Simulation summary

A (110) film of Cs2NaTiBr6 (about 8 Å thick, with Cl for the outermost Br) was studied in HSE06, where its ionisation energy equals 5.81 eV.

Within HSE06, the (100) surface of SrCo2Ga5 (space group Immm) (4.0 Å film) is found to have a work function of 3.21 eV.

Sr incorporated on the Ba sublattice (Sr_Ba) in BaCaPtAl (space group R3m) (1 out of 7) was studied in PBEsol, where its substitution energy E_sub equals -0.12 eV.

Within PET-OMAD-S+D3(BJ) (machine-learned potential), neutral interstitial As (As_i) in Ga2Al2BAs5 (space group R3m) (pure-element reservoirs, 40-atom supercell) is found to have an E_form of 1.18 eV.

Within r²SCAN, Ag3Cu3Al (space group R3m) is found to have a cell parameter a of 2.793 angstrom and a length of lattice vector c of 45.41 angstrom.

Nb8Mn(100) (space group I4/mmm) (film thickness 4.8 Å) was studied in optPBE-vdW (remark: doubtful: it includes the strain energy of another functional's geometry), where its surface energy γ equals 2.43 J/m^2.

ordered Mg0.5Zn0.5Sc2O4 (space group R3m) was studied in HSE06, where its calculated widest DOS gap near the Fermi level E_F equals 5.777 eV and its calculated energy of the lowest unoccupied state relative to the highest occupied state equals 5.777 eV.

Within PET-MAD-S 1.6 (machine-learned potential), Ca incorporated on the Mg sublattice (Ca_Mg) in BaMgPdZn (space group R3m) (1 out of 8) is found to have a substitution energy E_sub of 0.34 eV.